Within r2SCAN, ScTaCN in P4/nmm is found to have a V/N of 11.2 Å3/atom.

Within r2SCAN, trigonal Mg₆Pd₅HfBr₃₆ in P321 is found to have a K_0 of 12 GPa.

monoclinic Si₁₅BC₁₆ in Cm was studied in r²SCANh, where its net magnetization equals 0.00 Bohr magnetons per atom.

Within r²SCAN+rVV10, the tetragonal Cs₈PdI₆(112) surface in P4/mmm is found to have a surface energy per unit area of 0.25 J m-2.

monoclinic Sr₁₆PtTe₁₅O₆₄ in P2 was studied in HSE06, where its calculated bandgap equals 2.17 eV.

Within a learned potential, on slabs that it relaxed and DFT didn't, BeSe in Pmmn is found to have an area-weighted surface energy of the Wulff shape (MLIP-relaxed slabs, no DFT relaxation) of 0.59 J m-2, a percentage area of the dominant form in the equilibrium habit, from slabs optimised with a machine-learned interatomic potential and not DFT of 42 %, a Wulff shape flatness (MLIP-relaxed slabs, no DFT relaxation) of 1.71, an elongation of the equilibrium crystal shape from slabs relaxed with a machine-learned potential rather than DFT of 1.11 and a Wulff shape sphericity (MLIP-relaxed slabs, no DFT relaxation) of 0.85.

Ta15C13 in C2/m was studied in r2SCAN, where its D_calc equals 14.43 g/cm^3, its E_hull (compound itself excluded from the hull) equals 3 meV/atom, its cohesion energy equals 8.51 eV atom⁻¹ and its DOS at E_F equals 0.26 per eV per atom.

Within r2SCAN, trigonal Ag₂Hg₂In in P3̄m1 is found to have a K_0 of 56 GPa.

cubic Sc₆Ti₂₁C₂₆ in Fm3̄m was studied in r2SCAN, where its formation energy equals -0.85 eV atom⁻¹.

Within r2SCAN, triclinic MoSn₁₅Ge₁₆Si₃₁As in P1 is found to have a K_0 of 72 GPa.

Within r2SCAN, orthorhombic Th₂CoSi₃ in Fmmm is found to have a V/N of 19.8 Å3/atom.

Within r²SCAN+D4, the monoclinic LaBiSe₃(012) surface in P2₁/m is found to have a surface energy per unit area of 0.40 J m-2.

Within r²SCANh, trigonal SrZn₁₃S₁₄ in P3 is found to have a V/N of 20.5 Å3/atom.

cubic IrSi₂ in Fm3̄m was studied in r2SCAN, where its V/N equals 15.2 Å3/atom.

Within r2SCAN, tetragonal ZrAu in P4/nmm is found to have a modulus of rigidity of 60 GPa and a Young modulus of 158 GPa.

orthorhombic ZnAlAsS in Pmn2₁ was studied in r2SCAN, where its modulus of rigidity equals 39 GPa and its Young modulus equals 100 GPa.